Calculated properties

## zinc-blende GaP (F-43m), Si on Ga's site next to a vacancy of Ga, charge -1, spin 1/2, about C1 symmetry, nucleus: P with 4 Ga at 2.36 to 2.38 Å, 3.84 Å from the atom with the most spin, the higher in isotropic coupling's size of 2 such
DD-PBE0 on HSE06 geometries results
net spin on the atom (in its Voronoi cell): 0.038 electrons

## clean (111) surface of Pt, reaction WF5* → WF4* + F* (further dissociation; following WF6 → WF5* + F*; the grafted W is bonded to one Pt of the surface), 1.07 nm² surface cell
transition-state theory on rev-vdW-DF2//r2SCAN+rVV10 results
remark: not checked against measurements; its electronic state is in doubt
log10 of the rate constant of crossing the barrier in s⁻¹ (100 °C): -0.1
log10 of the rate constant of crossing the barrier in s⁻¹ (200 °C): 2.5
log10 of the rate constant of crossing the barrier in s⁻¹ (300 °C): 4.1
log10 of the rate constant of crossing the barrier in s⁻¹ (400 °C): 5.3

## cubic Y2O3 (Ia-3), N on O's site next to N on O's site, in its lowest form at each charge
DFT-HSE06 results
remark: the supercell may bias an open shell's anisotropy; not checked against measurements
slope of the formation energy with tensile biaxial strain in the (001) plane (charge +2, Fermi level at the valence band top, minimum over orientations): -128 meV/%
slope of the formation energy with tensile biaxial strain in the (001) plane (charge +2, Fermi level at the valence band top, maximum over orientations): 39 meV/%
slope of the formation energy with tensile strain under uniaxial stress along [110] (charge +2, Fermi level at the valence band top, minimum over orientations): -51 meV/%
slope of the formation energy with tensile strain under uniaxial stress along [110] (charge +2, Fermi level at the valence band top, maximum over orientations): 50 meV/%

## aminated monoclinic HfO2(001), with 3.8 bridging NH2 and 3.8 bridging OH per nm², band of the Hf-N stretch of NH bonded to three Hf (mixed with the antisymmetric Hf-O stretch of O bonded to three Hf; skeletal bend at Hf bonded to N and five O; the lower in wavenumber of 2 such; one mode per cell) at the reacting site after the step N-H* + HfCl4 → N-HfCl3* + HCl, 1.1 nm² cell
rev-vdW-DF2 results
remark: such values missed their lab check in r2SCAN+rVV10; the product may have lower forms; less sure, as it couples to atoms that were held
harmonic wavenumber: 547 cm-1

## Ge4 S3 Se1 (P$\bar{1}$), I$_{\mathrm{Se}}$ center, ordered alloy
r2SCAN+rVV10 results
remark: this charge state isn't settled
distance from the I atom to its nearest neighbour, Ge (charge -1): 2.75 Å
displacement of the I atom from the lattice site (charge -1): 0.11 Å

## SiCl$_{2}$F adsorbate on RuSi(110) in the CsCl structure, terminated by both Ru and Si, carrying 12.3 preadsorbed F per nm², surface cell area 0.97 nm²
rev-vdW-DF2 results
remark: the surface itself rearranges; the layer rearranges into a lower form than its reference; an adsorbed state may be short-lived; the layer has a lower arrangement that the search missed; may include a further rebuilding of the surface
shortest bond from adsorbate Si to surface Ru: 2.44 Å
shortest bond from adsorbate Si to surface Si: 2.83 Å
shortest bond from adsorbate Cl to surface Ru: 2.52 Å
F-Si bond length within the adsorbate: 1.61 Å
longest Si-Cl bond length within the adsorbate: 2.18 Å

## Ni(CH2CHCH2)Cp adsorbed on Al-terminated Ni2Al3(10-11)
detailed balance with unit sticking on rev-vdW-DF2 results
remark: this method missed its lab check on binding energies
log10 of the desorption rate constant in s⁻¹ (200 °C): 5.3
log10 of the desorption rate constant in s⁻¹ (300 °C): 7.4
log10 of the desorption rate constant in s⁻¹ (400 °C): 8.8

## Si2 W1 (I4/mmm), Nb solute, chemical-potential range limited by precipitation of the pure elements or by vacancies forming spontaneously, without other compounds as competing phases
PBEsol on r2SCAN geometries results
remark: the same calculation in r2SCAN missed its lab check; may not be converged with the cell's size; this route is in doubt
equilibrium activation energy of diffusion by W vacancies, from its most stable site (W-rich): 10.03 eV
equilibrium activation energy of diffusion by W vacancies, from its most stable site (Si-rich): 8.69 eV

## Al2 Ti1 (Cmmm), anti-site disordering, long-range order parameter S = -0.01 (S = 1 fully ordered, S = 0 fully random), ferromagnetic starting moments
LDA on PBEsol geometries results
remark: relaxed without spin
density of states at the Fermi level: 0.76 states/(eV atom)
energy above the perfect crystal: 0.217 eV/atom

## adsorbed Al(C$_{2}$H$_{5}$)$_{2}$Cl splitting into adsorbed Al(C$_{2}$H$_{5}$)Cl and C$_{2}$H$_{5}$ on the η2-CuAl(001) slab (Al/Cu-terminated, axes b < c < a)
rev-vdW-DF2 results
remark: this method puts whole depositions too far uphill
reaction energy (each species adsorbed separately): -0.20 eV

## amorphous In-Ga-O with In:Ga = 3:1, In atom (bonded to 5 O at 2.06 to 2.16 Å) (the lower in coupling of 2 such), defect-free, melt-quenched sample 7
DFT-r2SCAN results
remark: such values missed their lab check, which had only other elements; a learned potential made the glass
quadrupole coupling C_Q of ¹¹⁵In: 180 MHz
field-gradient asymmetry η: 0.69

## ligand-exchange pathway from RuHCl$_{3}$ + BH$_{3}$ to RuH$_{2}$Cl$_{2}$ + BH$_{2}$Cl in the gas phase
r2SCAN-D4//ωB97X-D3(BJ) results
remark: not checked against measurements; a ground state's spin is unsure; one step's saddle wasn't found in DFT
transition-state enthalpy at 298 K (relative to the separated reactants, triplet path, step 2 of 2): -112.5 kJ/mol